| crystal | symmetry | system | method | V/N [Å^3/atom] |
|---|---|---|---|---|
| Li<sub>3</sub>MgRu<sub>4</sub>Zn<sub>4</sub> intermetallic | Cm | - | DFT-PBEsol | 13 |
| Ca<sub>3</sub>Cd intermetallic | Cmcm | - | DFT-r2SCAN | 36 |
| ReNi<sub>4</sub>Pd<sub>2</sub>Zn intermetallic | P-4m2 | - | MACE-MPA-0 (machine-learned potential) | 13 |
| CdGa<sub>2</sub> intermetallic | I4/mmm | - | WC | 19 |
| CuCo<sub>5</sub> intermetallic | Cmmm | (100) biaxial strain, ε = +2.25% | DFT-PBEsol | 11 |
| ReNb<sub>2</sub>WSe<sub>8</sub> (rhenium niobium tungsten selenide) | P-6m2 | - | GFN1-xTB (tight binding) | 18 |
| FeZn<sub>12</sub> intermetallic | Im-3 | - | r²SCAN+rVV10 | 14 |
| Ru2PdNi3GeSi2 | Ama2 | at 1.5 GPa | PET-OMat-S (machine-learned potential) | 13 |